Computed values

Compound	Case	Theory	Remark	Result
hydroxylated monoclinic ZrO2(-111) (4.5 bridging OH per nm²) bearing the product of O-H* + MoO2Br2 → O-MoO2Br* + HBr	reaction MoO2Br* + H2 → MoHO2* + HBr, 1.33 nm² cell, gas at 10 Pa	transition-state theory on HSE06-D3(BJ)//r²SCAN+rVV10	not checked against measurements; the reference surface relaxed to a lower form	log10 of the reverse rate constant in s⁻¹ (250 °C) 11.3; Arrhenius activation energy of desorption of the gaseous product (250 °C) 0.29 eV; log10 of the rate constant of desorption of the gaseous product in s⁻¹ (250 °C) 12.6; log10 of the reaction probability per collision (250 °C) -16.4
bare Mo(110)	reaction MoO2Cl2 → MoOCl2* + O* at a full inhibitor layer of (dimethylamino)dimethyl(octyl)silane (bound by SiMe2(nOct)(NMe2) → SiC12H28N* + ½ H2; 2.6 per nm²), 1.54 nm² cell, gas at 10 Pa	transition-state theory on r²SCAN+rVV10	not checked against measurements; from a constrained structure, not a true saddle; other bonds change too; the top may be a constrained point on the way into the layer; with estimated vibrations	log10 of the reverse rate constant in s⁻¹ (400 °C) -12.5
distorted cubic TaN(100), bare	reaction MoCl5 → MoCl4* + Cl*, 1.54 nm² cell, gas at 10 Pa	transition-state theory on optB88-vdW//r²SCAN+rVV10	r2SCAN+rVV10 missed its lab check on sticking probabilities; from a constrained structure, not a true saddle; the ideal slab's distortion is peculiar to this cell; with estimated vibrations	log10 of the reverse rate constant in s⁻¹ (250 °C) 2.7
clean W(110)	reaction Ta(NtBu)(NMe2)3 → C10H26N4Ta* + H* (by C-H scission; Ta(NtBu)(NMe2)3 = (tert-butylimido)tris(dimethylamido)tantalum) at a full inhibitor layer of aniline (bound by aniline → C6H6N* + ½ H2; 2.7 per nm²), 1.48 nm² cell, gas at 10 Pa	transition-state theory on optB88-vdW//r²SCAN+rVV10	not checked against measurements; a product has no bond to the surface, and might desorb; an unconfirmed saddle; the inhibitors move aside, over an unknown barrier; with estimated vibrations	log10 of the reverse rate constant in s⁻¹ (250 °C) 8.3
a-Al2O3 (7.2 OH/nm²)	reaction O-H* + Ru(C6H6)(chd) → O-Ru(C6H6)(chd·H)* (Ru(C6H6)(chd) = (benzene)(1,3-cyclohexadiene)ruthenium), 1.11 nm² cell, gas at 10 Pa	transition-state theory on r²SCAN+rVV10	this method missed its lab check on sticking probabilities; a lower path may exist; one patch of a glass that a learned potential made; other bonds change too; the slab has a lower form	log10 of the reverse rate constant in s⁻¹ (250 °C) 3.6
bare TiN(100) slab	reaction [C5H8N]* + Ru(tmm)(CO)3 → [C5H8N]Ru(tmm)(CO)2* + CO (Ru(tmm)(CO)3 = tricarbonyl(trimethylenemethane)ruthenium) at a full inhibitor layer of pentanenitrile (bound by BuCN → C5H8N* + ½ H2; 2.8 per nm²), 1.78 nm² cell, gas at 10 Pa	transition-state theory on rev-vdW-DF2//r²SCAN+rVV10	not checked against measurements; with estimated vibrations	log10 of the reverse rate constant in s⁻¹ (250 °C) 10.1; log10 of the reaction probability per collision (250 °C) -17.8
wurtzite CoO(0001) with 5.7 bridging OH per nm² (a model of cobalt's native oxide)	reaction Ru(tmm)(CO)3 → Ru(tmm)(CO)2* + CO (Ru(tmm)(CO)3 = tricarbonyl(trimethylenemethane)ruthenium) at a full inhibitor layer of butylphosphonic acid (bound by BuPO3H2 → PC4H10O3* + H*; 2.8 per nm²), less one molecule per cell,, 1.40 nm² cell, gas at 10 Pa	transition-state theory on optB88-vdW//r²SCAN+rVV10	not checked against measurements; a product has no bond to the surface, and might desorb; an unconfirmed saddle; this method nearly closes the oxide's gap; with estimated vibrations	log10 of the reverse rate constant in s⁻¹ (250 °C) 3.3
NH2/NH-terminated amorphous Si3N4 (4.3 NH2/nm², 4.3 NH/nm²)	reaction N-H* + Mn(iPr-amd)2 → N-Mn(iPr-amd)* + HiPr-amd (Mn(iPr-amd)2 = bis(N,N'-diisopropylacetamidinato)manganese), 2.33 nm² cell, gas at 10 Pa	transition-state theory on optB88-vdW//r²SCAN+rVV10	r2SCAN+rVV10 missed its lab check on sticking probabilities; a higher saddle may lie on the way; its edge-sharing tetrahedra may be unusually reactive; one patch of a glass that a learned potential made; the slab has a lower form	log10 of the reverse rate constant in s⁻¹ (250 °C) 11.6; log10 of the reaction probability per collision (250 °C) -1.2
amorphous SiO2 with 4.1 F per nm²	reaction F* + Hf(MeCp)2Me(OMe) → OMe* + Hf(MeCp)2MeF (Hf(MeCp)2Me(OMe) = methoxo(methyl)bis(methylcyclopentadienyl)hafnium), 1.45 nm² cell, gas at 10 Pa	transition-state theory on rev-vdW-DF2//r²SCAN+rVV10	this method missed its lab check on sticking probabilities; a higher saddle may lie on the way; an unconfirmed saddle; from a constrained structure, not a true saddle; one patch of a glass that a learned potential made; the slab has a lower form	log10 of the reverse rate constant in s⁻¹ (250 °C) 2.7; log10 of the reaction probability per collision (250 °C) -9.8
GaN(0001) with θ(OH) = 0.75 and θ(H2O) = 0.25 per top-layer Ga atom	reaction O-H* + MoF6 → O-MoF5* + HF, 1.05 nm² cell, gas at 10 Pa	transition-state theory on optB88-vdW//r²SCAN+rVV10	r2SCAN+rVV10 missed its lab check on sticking probabilities; a higher saddle may lie on the way; the polar slab has an unscreened field; the slab has a lower form	log10 of the reverse rate constant in s⁻¹ (250 °C) 9.6; log10 of the reaction probability per collision (250 °C) 0.0
clean Cu(111)	reaction Ru(dmpd)2 → C14H21Ru* + H* (by C-H scission; Ru(dmpd)2 = bis(2,4-dimethylpentadienyl)ruthenium) at a full inhibitor layer of butanethiol (bound by BuSH → C4H9S* + ½ H2; 6.1 per nm²), less one molecule per cell,, 1.48 nm² cell, gas at 10 Pa	transition-state theory on rev-vdW-DF2//r²SCAN+rVV10	not checked against measurements; a higher saddle may lie on the way; a product has no bond to the surface, and might desorb; a surface atom is drawn up, over an unknown barrier; an unconfirmed saddle; with estimated vibrations	log10 of the reverse rate constant in s⁻¹ (250 °C) -2.0
clean Ru(0001)	reaction [C2H2O2]H* + RuO4 → [C2H2O2]ORuO2(OH)* at a full inhibitor layer of acetic acid (bound by AcOH → C2H3O2* + ½ H2; 7.6 per nm²), 1.57 nm² cell, gas at 10 Pa	transition-state theory on optB88-vdW//r²SCAN+rVV10	not checked against measurements; each molecule is taken to wait as the bound ion; from a constrained structure, not a true saddle; with estimated vibrations	log10 of the reverse rate constant in s⁻¹ (250 °C) 1.2
unpassivated (111)-oriented CoSi2 with a terminal Si-Co-Si trilayer	reaction [C6H6N]* + Ru(tmm)(CO)3 → [C6H6N]Ru(tmm)(CO)2* + CO (Ru(tmm)(CO)3 = tricarbonyl(trimethylenemethane)ruthenium) at a full inhibitor layer of aniline (bound by aniline → C6H6N* + H*; 3.6 per nm²), less one molecule per cell,, 1.10 nm² cell, gas at 10 Pa	transition-state theory on r²SCAN+rVV10	not checked against measurements; a lower path may exist; from a constrained structure, not a true saddle; with estimated vibrations	log10 of the reverse rate constant in s⁻¹ (250 °C) -7.0; log10 of the reaction probability per collision (250 °C) -23.5
product state of O-H* + RuCp2 → O-Ru(C5H5)* + CpH on amorphous TiO2 with 4.1 OH per nm²	reaction Ru(C5H5)* + H2 → RuH(C5H5)* + H* (with that H on an atom that held the fragment), 1.46 nm² cell, gas at 10 Pa	transition-state theory on HSE06-D3(BJ)//r²SCAN+rVV10	not checked against measurements; a lower path may exist; one patch of a glass that a learned potential made; the path runs on past a lower product	log10 of the reverse rate constant in s⁻¹ (250 °C) 8.9
a-HfO2 (6.7 OH/nm²)	reaction Hf(NEtMe)4 → HfC12H32N4(H)* (in which the surface's O-H bond parts, with what it took from the surface in brackets; Hf(NEtMe)4 = tetrakis(ethylmethylamido)hafnium) at a full inhibitor layer of trimethoxy(propyl)silane (bound by Si(nPr)(OMe)3 + H* → SiC5H13O2* + CH4O; 2.5 per nm²), less one molecule per cell,, 1.19 nm² cell, gas at 10 Pa	transition-state theory on optB88-vdW//r²SCAN+rVV10	not checked against measurements; one patch of a glass that a learned potential made; with estimated vibrations	log10 of the reverse rate constant in s⁻¹ (250 °C) 11.4
wurtzite ZnO(0001) surface hydroxylated with 5.6 OH/nm² at bridging sites	reaction [C4H9S]* + MoO2Cl2 → Cl* + [C4H9S]MoO2Cl at a full inhibitor layer of butanethiol (bound by BuSH + OH* → C4H9S* + H2O; 5.5 per nm²), less one molecule per cell,, 1.44 nm² cell, gas at 10 Pa	transition-state theory on rev-vdW-DF2//r²SCAN+rVV10	not checked against measurements; from a constrained structure, not a true saddle; in the adsorbed product the ligand only bridges to the surface; other bonds change too; the polar slab has an unscreened field; the top may be a constrained point on the way into the layer; with estimated vibrations	log10 of the reverse rate constant in s⁻¹ (400 °C) 6.1
dimerized Si(100)-(2×1) slab bearing one NH2 per dimer along one side of the row and one H per dimer along the other	reaction MoOCl4 → MoCl4* + O*, 1.18 nm² cell, gas at 10 Pa	transition-state theory on r²SCAN+rVV10	this method missed its lab check on sticking probabilities; with estimated vibrations	log10 of the reverse rate constant in s⁻¹ (250 °C) -11.9; log10 of the reaction probability per collision (250 °C) 0.0
hydroxylated rutile SnO2(110) carrying 4.7 terminal OH per nm² and 4.7 bridging OH per nm²	reaction O-H* + RuCp2 → O-Ru(C5H5)* + CpH (RuCp2 = bis(cyclopentadienyl)ruthenium), 1.29 nm² cell, gas at 10 Pa	transition-state theory on rev-vdW-DF2//r²SCAN+rVV10	this method missed its lab check on sticking probabilities; other bonds change too; sensitive to the slab's thickness	log10 of the reverse rate constant in s⁻¹ (250 °C) 9.3; log10 of the reaction probability per collision (250 °C) -17.1
H-passivated Ge(100)-2×1 with each dimer atom bonded to one H	reaction Ge-H* + RuO4 → Ge-(RuO4·H)*, 1.28 nm² cell, gas at 10 Pa	transition-state theory on rev-vdW-DF2//r²SCAN+rVV10	this method missed its lab check on sticking probabilities; a lower path may exist; the path was followed in a higher electronic state	log10 of the reverse rate constant in s⁻¹ (250 °C) -3.8; log10 of the reaction probability per collision (250 °C) -0.2
bare TiSi2(001) in the C54 phase	reaction MoCl5 → MoCl4* + Cl* at a full inhibitor layer of bis(dimethylamino)dimethylsilane (bound by SiMe2(NMe2)2 → SiC4H12N* + C2H6N*; 1.3 per nm²), 1.57 nm² cell, gas at 10 Pa	transition-state theory on rev-vdW-DF2//r²SCAN+rVV10	not checked against measurements; from a constrained structure, not a true saddle; other bonds change too; the inhibitors move aside, over an unknown barrier; the slab has a lower form; with estimated vibrations	log10 of the reverse rate constant in s⁻¹ (400 °C) 11.8
disordered RuO2 on Ru(0001) with an OH density of 3.8 nm⁻² (ruthenium native-oxide model)	reaction O-H* + Ti(NMe2)4 → O-Ti(NMe2)3* + HNMe2 (Ti(NMe2)4 = tetrakis(dimethylamido)titanium), 1.57 nm² cell, gas at 10 Pa	transition-state theory on optB88-vdW//r²SCAN+rVV10	r2SCAN+rVV10 missed its lab check on sticking probabilities; a structure isn't fully relaxed; its electronic state is in doubt; one patch of a glass that a learned potential made	log10 of the reverse rate constant in s⁻¹ (250 °C) 6.0; log10 of the reaction probability per collision (250 °C) 0.0
clean Co(0001)	reaction C4H7O* → C3H7* + CO* at a full inhibitor layer of butanal (bound by butanal → C4H7O* + ½ H2; 6.1 per nm²), 1.47 nm² cell	transition-state theory on rev-vdW-DF2//r²SCAN+rVV10	r2SCAN+rVV10 missed its lab check on layers' densities and losses; the products may lie far above their lowest places; with estimated vibrations	log10 of the reverse rate constant in s⁻¹ (250 °C) 5.7
hydroxylated hexagonal La2O3(0001) (10.0 OH/nm²)	reaction O-H* + Hf(NMe2)4 → O-Hf(NMe2)3* + HNMe2 (Hf(NMe2)4 = tetrakis(dimethylamido)hafnium), 1.20 nm² cell, gas at 10 Pa	transition-state theory on r²SCAN+rVV10	this method missed its lab check on sticking probabilities; a lower path may exist; other bonds change too; the slab has a lower form; the surface has many forms, and lower ones may exist	log10 of the reverse rate constant in s⁻¹ (250 °C) 7.9; log10 of the reaction probability per collision (250 °C) 0.0
bare tetragonal W2N(001), of the β-Mo2N type	reaction MoCl5 → MoCl3* + Cl* + Cl* (in which further bonds part too), 1.46 nm² cell, gas at 10 Pa	transition-state theory on optB88-vdW//r²SCAN+rVV10	r2SCAN+rVV10 missed its lab check on sticking probabilities; its electronic state is in doubt; other bonds change too; the slab has a lower form	log10 of the reverse rate constant in s⁻¹ (250 °C) 5.7